DFT results

## zircon-type O<sub>4</sub>SiZr, (110) surface, 9.3-Å-thick slab
GGA-PBEsol results
electron affinity: 3.4 eV

## monoclinic Cd<sub>3</sub>S<sub>2</sub>Se<sub>2</sub>Zn [#8], (010) surface, 10.3-Å-thick slab
LDA results
electron affinity: 4.2 eV

## orthorhombic Cd<sub>2</sub>PbS<sub>3</sub> [#44], (100) surface, 8.4-Å-thick slab
GGA-PBE results
electron affinity: 3.2 eV

## MgPbO2 [P4mm], sheet, 1 layer
LDA results
remark: doubtful
electron affinity: 2.4 eV